## cubic Co2GaSc [Fm-3m, No. 225]
r²SCAN results
n(Sc 3d) per atom summed over filled states: 2.1
occupied Sc 3d band center relative to the Fermi level: -1.91 eV
n(Co 3d) per atom summed over filled states: 7.9
occupied Co 3d band center relative to the Fermi level: -1.42 eV
n(Ga 4s) per atom summed over filled states: 1.2
occupied Ga 4s band center relative to the Fermi level: -6.98 eV

## orthorhombic AuPdZr4 [Cmmm, No. 65]
r²SCAN results
DOS(E_F) (with SOC): 0.57 per eV per atom

## tetragonal CaLa2MgRu [P4/mmm, No. 123]
r²SCAN results
calculated VBM–CBM gap: 0.00 eV

## Li6PbI8 [Fm-3m]
HSE06 results
calculated VBM–CBM gap: 3.68 eV